formula; case; functional; remark; result
amorphous HfO2 with 6.7 OH/nm²; "reaction O-H* + ZrCl4 → O-ZrCl3* + HCl at a full inhibitor layer of butanethiol (bound by BuSH + OH* → C4H9S* + H2O; 3.3 per nm²), supercell area of 1.19 nm²"; rev-vdW-DF2//r2SCAN+rVV10; "not checked against measurements; from a constrained structure, not a true saddle; one patch of a glass that a learned potential made"; "transition-state energy (relative to the separated reactants) -0.57 eV; activation barrier (from the adsorbed state) 0.74 eV; shift of the transition-state energy by the inhibitor (inhibited less uninhibited surface, each at its best site) 0.75 eV"
clean Cu(111) surface; "reaction [C8H17O3P]H* + HfCl4 → [C8H17O3P]HfCl3* + HCl at a full inhibitor layer of octylphosphonic acid (bound by OctPO3H2 → PC8H18O3* + ½ H2; 5.4 per nm²), less one molecule per cell,, supercell area of 1.48 nm²"; rev-vdW-DF2//r2SCAN+rVV10; "not checked against measurements; the reference layer relaxed to a lower form; the top may be a constrained point on the way into the layer"; transition-state energy (relative to the separated reactants) 0.86 eV
clean W(110) surface; "reaction MoOCl4 → MoOCl3* + Cl* at a full inhibitor layer of aniline (bound by aniline → C6H6N* + ½ H2; 2.7 per nm²), less one molecule per cell,, supercell area of 1.48 nm²"; rev-vdW-DF2//r2SCAN+rVV10; "not checked against measurements; from a constrained structure, not a true saddle"; transition-state energy (relative to the separated reactants) -5.02 eV
amorphous MoO3 with 4.1 OH per nm² (a model of molybdenum's native oxide); "reaction [C2H5O]* + MoO2Cl2 → Cl* + [C2H5O]MoO2Cl at a full inhibitor layer of ethanol (bound by EtOH + OH* → C2H5O* + H2O; 3.4 per nm²), 1.46 nm² cell"; HSE06-D3(BJ)//r2SCAN+rVV10; "not checked against measurements; a structure isn't fully relaxed; from a constrained structure, not a true saddle; one patch of a glass that a learned potential made"; "transition-state energy (relative to the separated reactants) -0.52 eV; activation barrier (from the adsorbed state) 0.32 eV"
clean Ru(0001) surface; "reaction Ru(EtCp)2 → C14H17Ru* + H* (by C-H scission; Ru(EtCp)2 = bis(ethylcyclopentadienyl)ruthenium) at a full inhibitor layer of imidazole (bound by imidazole → C3H3N2* + ½ H2; 4.4 per nm²), less one molecule per cell,, supercell area of 1.57 nm²"; rev-vdW-DF2//r2SCAN+rVV10; not checked against measurements; "transition-state energy (relative to the separated reactants) -0.06 eV; activation barrier (from the adsorbed state) 0.74 eV; shift of the transition-state energy by the inhibitor (inhibited less uninhibited surface, each at its best site) 1.78 eV; reaction energy (from the separated reactants to the adsorbed products) -0.10 eV"
(0001) surface of wurtzite CoO bearing 5.7 bridging OH groups per square nanometre, representing cobalt native oxide; "reaction HfCl4 → HfCl3* + Cl* at a full inhibitor layer of (dimethylamino)trimethylsilane (bound by SiMe3(NMe2) + H* → SiC3H9* + C2H7N; 2.8 per nm²), supercell area of 1.40 nm²"; optB88-vdW//r2SCAN+rVV10; "not checked against measurements; this method nearly closes the oxide's gap"; "transition-state energy (relative to the separated reactants) 1.17 eV; activation barrier (from the adsorbed state) 1.61 eV; shift of the transition-state energy by the inhibitor (inhibited less uninhibited surface, each at its best site) 3.72 eV"
unpassivated (010)-oriented NiSi (Pnma axes, with b the smallest lattice constant); "reaction Hf(NMe2)4 → C8H23HfN4* + H* (by C-H scission; Hf(NMe2)4 = tetrakis(dimethylamido)hafnium) at a full inhibitor layer of aniline (bound by aniline → C6H6N* + H*; 2.7 per nm²), supercell area of 1.13 nm²"; optB88-vdW//r2SCAN+rVV10; "not checked against measurements; the slab has a lower form"; "transition-state energy (relative to the separated reactants) 0.24 eV; activation barrier (from the adsorbed state) 1.56 eV; shift of the transition-state energy by the inhibitor (inhibited less uninhibited surface, each at its best site) 1.81 eV; reaction energy (from the separated reactants to the adsorbed products) -0.97 eV"
amorphous RuO2 film on Ru(0001) bearing 3.8 OH/nm² (model of the native oxide on Ru); "reaction MoCl5 → MoCl4* + Cl* at a full inhibitor layer of aniline (bound by aniline + OH* → C6H6N* + H2O; 3.8 per nm²), less one molecule per cell,, supercell area of 1.57 nm²"; rev-vdW-DF2//r2SCAN+rVV10; "not checked against measurements; from a constrained structure, not a true saddle; its electronic state is in doubt; one patch of a glass that a learned potential made"; "transition-state energy (relative to the separated reactants) -1.92 eV; shift of the transition-state energy by the inhibitor (inhibited less uninhibited surface, each at its best site) -0.17 eV"
clean Mo(110) surface; "reaction MoF6 → MoF5* + F* at a full inhibitor layer of butanal (bound by butanal → C4H7O* + ½ H2; 5.9 per nm²), supercell area of 1.54 nm²"; r2SCAN+rVV10; "not checked against measurements; from a constrained structure, not a true saddle; the inhibitors move aside, over an unknown barrier; the top may be a constrained point on the way into the layer"; "transition-state energy (relative to the separated reactants) -0.26 eV; shift of the transition-state energy by the inhibitor (inhibited less uninhibited surface, each at its best site) 3.12 eV"
monoclinic ZrO2(-111), hydroxylated (4.5 bridging OH per nm²); "reaction Ru(acac)3 → RuC15H21O6* (in which its C bonds to the surface's O; Ru(acac)3 = tris(acetylacetonato)ruthenium), supercell area of 1.33 nm²"; optB88-vdW//r2SCAN+rVV10; "r2SCAN+rVV10 missed its lab check on barriers; crowded by its periodic images"; transition-state energy (relative to the separated reactants) -0.90 eV
bare Co(0001); "reaction Ru(tmm)(CO)3 → Ru(tmm)(CO)2* + CO* (Ru(tmm)(CO)3 = tricarbonyl(trimethylenemethane)ruthenium) at a full inhibitor layer of 3-hexyne (bound by hexyne → C6H9* + ½ H2; 3.4 per nm²), 1.47 nm² cell"; optB88-vdW//r2SCAN+rVV10; "not checked against measurements; the top is only an upper limit; the top may be a constrained point on the way into the layer"; transition-state energy (relative to the separated reactants) 1.85 eV
bare TiN(100); "reaction [C7H5O2]* + MoCl5 → Cl* + [C7H5O2]MoCl4* at a full inhibitor layer of benzoic acid (bound by PhCOOH → C7H5O2* + ½ H2; 5.6 per nm²), 1.78 nm² cell"; r2SCAN+rVV10; "not checked against measurements; from a constrained structure, not a true saddle; its electronic state is in doubt"; transition-state energy (relative to the separated reactants) 7.53 eV